TiPtS3Se (No. 156) (+1.6% biaxial strain parallel to (0001)) was studied in rVV10 (remark: without LO-TO splitting), where its highest zone-center phonon equals 311 cm⁻¹.

Ti2ZrC (No. 194) was studied in r2SCAN, where its formation energy equals -0.55 eV per atom.

Within HSE06, ordered In0.2Al0.8Sb (No. 44) (-1.5% biaxial strain parallel to (001)) is found to have a calculated band gap of 1.50 eV.

ordered Mg0.5Cd0.5Se (No. 8) was studied in r2SCAN, where its mean distance from Cd to its 4 nearest neighbours equals 2.655 Å.

Within PBEsol, VPdGe (No. 189) (remark: not the ground state) is found to have a volume of 14.6 Å³ per atom.

Within LDA, AlB2As3 (No. 156) is found to have a volume of 16.1 Å³ per atom.

Within PET-OMAD-S (machine-learned potential), W2PtPd3 (Pmm2) (remark: without LO-TO splitting) is found to have a highest zone-center phonon of 220 cm⁻¹.

Li3NbS3Te (No. 160) (-2% biaxial strain parallel to (0001)) was studied in r2SCAN, where its lattice constant a equals 8.847 Å, its lattice constant c equals 10.26 Å, its density equals 2.418 g/cm³, its mean distance to the nearest neighbour equals 2.390 Å, its shortest distance from Te to its first shell of neighbours equals 2.617 Å and its longest distance from Te to its first shell of neighbours equals 2.877 Å.

Within HSE06, Sc3ZnAl2 (No. 123) (-3% biaxial strain parallel to (110)) (remark: without LO-TO splitting) is found to have a highest zone-center phonon of 323 cm⁻¹.

ZrPtO4 (No. 109) was studied in HSE06, where its formation energy equals -1.97 eV per atom.

Lu4HfZrN6 (No. 12) was studied in PBEsol, where its longitudinal speed of sound in a polycrystal equals 6.132 km/s, its transverse speed of sound in a polycrystal equals 3.789 km/s and its elastic Debye temperature equals 537.3 K.

YScAl2N4 (No. 10) was studied in SCAN, where its calculated smallest direct gap equals 1.086 eV.

Within LDA, Ti4Si3GeTe4 (No. 121) (remark: doubtful: it includes the strain energy of another functional's geometry) is found to have an energy of mixing from TiGeTe and TiSiTe in the P4/nmm structure of 4.941 meV/atom.

Within BLYP, K3InCl6 (No. 148) is found to have an elastic constant C44 of 6.24 GPa, a Poisson's ratio (Hill average) of 0.298, a longitudinal speed of sound in a polycrystal of 3.180 km/s, a transverse speed of sound in a polycrystal of 1.707 km/s and an elastic Debye temperature of 175.0 K.

Within LDA, Mg2HgZn2Te5 (No. 160) ([0001], [11-20] shear strain component = +4.5%) is found to have an energy relative to the unstrained cell of 2.176 meV/atom and a shear stress of 0.497 GPa.

Ti3Rh5 (No. 123) was studied in SevenNet-l3i5 (machine-learned potential) (remark: doubtful: it relaxed to a cell whose proportions differ from the given one's by over 8%), where its elastic constant C44 equals 52.67 GPa, its Poisson's ratio (Hill average) equals 0.386, its longitudinal speed of sound in a polycrystal equals 4.674 km/s, its transverse speed of sound in a polycrystal equals 2.018 km/s and its elastic Debye temperature equals 276.0 K.

Within HSE06, SrCuAgTe2 (No. 119) is found to have a calculated band gap of 1.24 eV.

Within MACE-MPA-0 (machine-learned potential), Mn2AlSi2 (No. 164) (remark: not the ground state) is found to have a formation energy of -0.27 eV per atom.

Fe3Ge (Pm-3m) (-3% uniaxial strain along [111], other dimensions held) was studied in HSE06 (remark: doubtful), where its energy relative to the unstrained cell equals 11.09 meV/atom.

Rb2AsI5 (No. 107) was studied in MGGAC, where its electron effective mass equals 0.63 electron masses.

elpasolite Cs2KInF6 (No. 225) was studied in OFR2, where its volume equals 19.4 Å³ per atom.

Within r²SCAN+D3(BJ)-ATM, Cs4H4SeS3 (No. 8) (remark: doubtful: it includes the strain energy of another functional's geometry) is found to have a formation energy of -0.94 eV per atom.

Within WC, CdMg3ZnS2Te3 (Cm) (remark: doubtful: it includes the strain energy of another functional's geometry) is found to have an energy of mixing from CdZn4S2Te3 and CdMg4S2Te3 in the Cm structure of 36.98 meV/atom.

Lu3TeS2 (No. 164) was studied in r2SCAN, where its volume equals 21.8 Å³ per atom.

Within HSE06, hexagonal BaBr2 (P-62m) (+1.5% uniaxial strain along [1-100]) is found to have a calculated smallest direct gap of 4.951 eV.

Within PBEsol, Sc3Co (No. 194) (constrained to the Sc3Sn lattice) is found to have a magnetic moment of 0.02 μB per atom.

Within SevenNet-0 (machine-learned potential), LaRuP (No. 194) (remark: without LO-TO splitting) is found to have a highest zone-center phonon of 259 cm⁻¹.

Within HSEsol, HfMoTiN3 (P-3m1) is found to have a density of states within about 0.4 eV of the Fermi level of 0.367 states/eV per atom.

ordered AlP0.8Sb0.2 (No. 82) was studied in GFN1-xTB (tight binding) (remark: without LO-TO splitting), where its highest zone-center phonon equals 414 cm⁻¹.

Within r²SCAN-L, Mg6BeSe3Te4 (R3m) (remark: doubtful: it includes the strain energy of another functional's geometry) is found to have a formation energy of -1.05 eV per atom.

SrSc2HfO6 (No. 146) was studied in HSE06, where its calculated band gap equals 6.29 eV.

Within LDA, Sn3S2Se4 (No. 164) (+1.5% biaxial strain parallel to (0001)) (remark: doubtful: it relaxed to a cell whose proportions differ from the given one's by over 8%) is found to have an energy relative to the unstrained cell of 3.924 meV/atom and a mean in-plane stress, positive in tension of 1.734 GPa.